DFT results

compound & case & theory & remark & shortest N(adsorbate)-Mo(surface) bond length [Å] & largest-magnitude change in Si-N bond length on adsorption (signed) [Å] & largest-magnitude change in C-N bond length on adsorption (signed) [Å] & largest-magnitude change in C-H bond length on adsorption (signed) [Å] \\
\hline
SiMe3(NMe2) adsorbed on bare Mo(110) & coverage 0.89 per nm², intact & r²SCAN+rVV10 & at best metastable, as a reacted form is lower in r2SCAN+rVV10 & 2.43 & 0.087 & 0.031 & 0.013 \\